La₂PO₂ (I4/mmm); RPA@r²SCAN; formation energy from the elements: -2.71 eV per atom